| formula | space group | system | method | ionization energy [eV] |
|---|---|---|---|---|
| rhombohedral LiSnS2 | No. 166 | (10-10) surface, thickness t = 8.7 Å | r²SCAN | 5.1 |